Computed values

When HgZn3S3Te in P3m1 is calculated with PET-OMat-S (machine-learned potential), the elastic constant C44 is 19.87 GPa, the Poisson's ratio (Hill average) is 0.315, the longitudinal speed of sound in a polycrystal is 3.967 km/s, the transverse speed of sound in a polycrystal is 2.061 km/s and the elastic Debye temperature is 237.7 K.
We ran DFT-PBEsol on hexagonal Ga1 Pt1 Ti1 in P63/mmc and found that its formation energy is -0.8 eV/atom.
We ran PET-MAD-S 1.6 (machine-learned potential) on Hf2CSb in R-3m and found that its lowest optical phonon at the zone centre (negative if imaginary) is 99.68 cm⁻¹.
When Sc3Zr2N4 in R-3m is calculated with DFT-PBEsol, the lowest optical phonon at the zone centre (negative if imaginary) is 84.46 cm⁻¹.
When a neutral copper interstitial (Cu_i) in cubic Al1 Ga6 In1 N8 in F-43m (calculated in a cell of 32 atoms) is calculated with DFT-HSE06, the calculated widest gap near the Fermi level is 2.264 eV and the calculated gap between filled and empty levels is 0.000 eV.
We ran BEEF-vdW on a (100)-oriented film of Cd1 Co1 O1 S1 (thickness ≈ 11 Å, indices referred to the ordered cell, Zn substituted for the outermost Cd) (remark: doubtful: the cells may differ in a second way, such as a distortion that only some of them made, so their differences needn't come from the stated change) and found that its magnetic moment is 0.5 μB/atom.
When orthorhombic Au3 Sc1 in Pmmn is calculated with TASK, the density of states within about 0.2 eV of the Fermi level is 0.336 states/eV per atom.
We ran DFT-PBEsol on Sc4MoAl3 in I4/mmm and found that its shear modulus (Hill average) is 53.61 GPa, its Young's modulus (Hill average) is 135.0 GPa, its elastic constant C11 is 190.7 GPa, its elastic constant C12 is 14.96 GPa, its elastic constant C13 is 74.24 GPa and its elastic constant C33 is 132.6 GPa.
We ran SCAN+rVV10 on a neutral indium monovacancy (V_In) (site 3 of 4) in rhombohedral As5 Ga3 In4 P2 in R3m (calculated in a cell of 42 atoms) and found that its calculated gap between filled and empty levels is 0.000 eV.
When a neutral Sn vacancy (site 2 of 6) in La2Sn5 in P2/m (28-atom cell) is calculated with DFT-r2SCAN, the mean outward shift of the defect site's first shell of neighbours is -0.054 Å and the largest shift of a host atom is 0.221 Å.
When niobium on the zirconium site (Nb_Zr) (site 3 of 4) in tetragonal C1 Hf1 N4 Zr4 in I4mm (substitution level 1/20) is calculated with DFT-r2SCAN, the density of states within about 0.4 eV of the Fermi level is 0.279 states/eV per atom.
We ran DFT-r2SCAN on tin on the iron site (Sn_Fe) in tetragonal Cu4 Fe1 S4 in I-42m (substitution level 1/4) and found that its density of states within about 0.4 eV of the Fermi level is 0.334 states/eV per atom, its spin polarisation near the Fermi level is 48.18 %, its net spin moment of the cell is 12 μB and its largest spin moment on one atom is 3.294 μB.
As measured, undoped Fe2O3 (hematite, R-3c) has a band gap of 2.2 eV (direct). When silicon on the oxygen site (Si_O) (site 1 of 2) in Rh2O3(II)-type Fe2O3 (substitution level 1/24) is calculated with HISS, the calculated widest gap near the Fermi level is 0.756 eV, the calculated gap between filled and empty levels is 0.756 eV, the net spin moment of the cell is 70 μB and the largest spin moment on one atom is 4.228 μB.
When lithium on the gallium site (Li_Ga) in tetragonal Cu7 Ga1 Si2 in I4/mmm (substitution level 1/5) is calculated with DFT-r2SCAN, the density of states within about 0.4 eV of the Fermi level is 0.284 states/eV per atom.
We ran DFT-HSE06 on a (100)-oriented film of Au1 Ca1 Ga1 (thickness ≈ 8 Å, indices referred to the ordered cell, Y substituted for the outermost Ca) and found that its work function is 3.2 eV.
When monoclinic Cd3 Hg1 S10 Zn6 in Pm is calculated with DFT-PBEsol, the volume is 21 Å³/atom.
When molybdenum on the niobium site (Mo_Nb) in triclinic C4 Hf2 Nb1 W1 in P-1 (substitution level 1/4) is calculated with AM05, the density of states within about 0.4 eV of the Fermi level is 0.298 states/eV per atom.
When monoclinic Ag1 Al3 Ga2 in C2/m is calculated with DFT-r2SCAN, the formation energy is 0.1 eV/atom.
When hexagonal B4 Ir3 Pu2 Rh3 in P6/mmm is calculated with DFT-HSE06, the density of states within about 0.4 eV of the Fermi level is 0.252 states/eV per atom, the spin polarisation near the Fermi level is 31.85 % and the largest spin moment on one atom is 4.969 μB.
We ran HISS on a neutral selenium monovacancy (V_Se) (site 2 of 2) in a sheet of Mo4 S5 Se2 Te1 (calculated in a cell of 36 atoms) (remark: doubtful) and found that its electron affinity is 4.2 eV.
When a neutral lithium monovacancy (V_Li) in rhombohedral Bi1 K1 Li6 O6 in R-3m (28-atom host supercell, chemical potentials taken from the elemental phases) is calculated with DFT-r2SCAN, the formation energy is 4.8 eV.
When the (11-20) surface of Sc2HfIr2 in P-3m1 (6.7 Å film) is calculated with DFT-HSE06, the calculated band gap is 0.0 eV.
When the monoclinic Ag6 Pt5 (001) surface in C2/m (13.3 Å thick film) is calculated with DFT-r2SCAN, the density of states within about 0.2 eV of the Fermi level is 0.491 states/eV per atom.
When copper on the silicon site (Cu_Si) (site 5 of 8) in 24R-SiC (12.5% Cu-doped) is calculated with DFT-r2SCAN (remark: doubtful), the net spin moment of the cell is 0.120 μB and the largest spin moment on one atom is 0.042 μB.